Computed values

According to rev-vdW-DF2//r2SCAN+rVV10, the etch step (*NH)(*O)Si(OH)2 + H2O(g) → (*O)Si(OH)3 + *NH2 (H2O breaking the Si-N back bond, with a neighbouring group of the surface as the proton's relay; once the site has reacted with 1 H2O) on Si2N2O (amorphous, surface groups per nm²: 1.7 NH2, 3.4 OH, 3.4 NH) (initial coordination shell of the reacting Si: 3 O at 1.62, 1.63 and 1.66 Å plus 1 N at 1.71 Å, scissile bond 1.71 Å, supercell area 1.18 nm²) (remark: not checked against measurements; one patch of a glass that a learned potential made; one site of one small amorphous model; the surface is metastable, as it has a lower form) has an adsorption energy before reaction (negative if bound) of -0.73 eV and a reaction energy (from the separated reactants to the product, at the best site found) of 0.74 eV.
At the HSE06 ΔSCF on r2SCAN+rVV10 geometries level, a C atom (bonded to H, 2 C and Sr; one of 10 alike) of intact adsorbed SrCp2 on OH-terminated α-cristobalite SiO2(101) bearing 4.9 single Si–OH groups per square nanometer (at a coverage of 0.61/nm²) (remark: its lab check passed, but had no case like this) shows a core-level C 1s binding energy (from the vacuum level of the adsorbate-free surface, calibrated to one measured line) of 288.37 eV.
At the HSE06 level, the N_O–Y_Zr center in monoclinic zirconium oxide (space group P21/c, #14) (charge +3, spin 1/2, on the O site with 3 Zr at a mean 2.09 Å, about C1 symmetry, nucleus: Zr with 6 O at 2.07 to 2.20 Å and 1 N at 2.42 Å, 2.42 Å from the atom with the most spin) (remark: the isotropic part is numerically unsure by about 3 MHz; the isotropic part lacks core polarization) shows an isotropic ⁹¹Zr hyperfine coupling a of 6.99 MHz.
According to ωB97X-D3(BJ), the silyl-transfer reaction W(CH3)6 + SiH4 → W(SiH3)(CH3)5 + CH4 in the gas phase has a reaction entropy at 298 K and 1 bar of 5.0 J/(mol K) and a zero-point contribution to the reaction enthalpy of 6.2 kJ/mol.
At the optB86b-vdW on r2SCAN geometries level, Sb on Ti's site in TiSi (space group Pnma) (remark: not checked against measurements) shows a solution energy (against bulk Sb and bulk Ti) of 4.92 eV.
At the HSE06 ΔSCF on r2SCAN geometries level, a Ga atom (with a share of the trapped electrons; neighbours O at 1.87, 1.88 and 1.91 Å; nearest metal Ga at 2.40 Å; 3.31 Å from the defect) at interstitial H (charge -1; as a hydroxyl; nearest metals Ga at 2.3 Å, Ga at 2.3 Å, Ga at 2.4 Å, Ga at 2.5 Å and Ga at 2.9 Å) in amorphous Ga2O3 (remark: not checked against measurements; a learned potential made the glass; metals trap two of the electrons; includes a lasting rearrangement of the glass; without the cell's charged background, about 0.2 eV higher per unit of positive charge) shows a core-level Ga 2p binding-energy shift (relative to its element's mean in the defect-free film) of -0.58 eV.
According to PBEsol, boundary diffusion of Ti in fcc Al along the Σ11 (113)[1-10] symmetric tilt boundary (remark: the same calculation in r2SCAN missed its lab check) has a migration barrier of the pair of substitutional Ti and a vacancy on Al sites (along [1-10]) of 1.09 eV and a migration barrier of the pair of substitutional Ti and a vacancy on Al sites (along [33-2]) of 1.62 eV.
At the PBEsol on HSE06 geometries level, the Au_Si–Fe_i center in diamond cubic silicon (space group Fd-3m, #227) (charge +1, spin 1, about Cs symmetry, nucleus: Si with 4 Si at 2.35 to 2.41 Å and 1 Fe at 2.66 Å, 2.66 Å from the atom with the most spin) (remark: another electronic state than HSE06's; may be spin-contaminated; the isotropic part lacks core polarization) shows an isotropic ²⁹Si hyperfine coupling a of -3.94 MHz and an axial ²⁹Si hyperfine coupling b (A∥ = a + 2b) of -1.60 MHz.